BaSrH2N2 in Amm2
functional: MACE-MPA-0 (machine-learned potential)
energy of mixing from SrHN and BaHN in the Cmcm structure: 28.27 meV/atom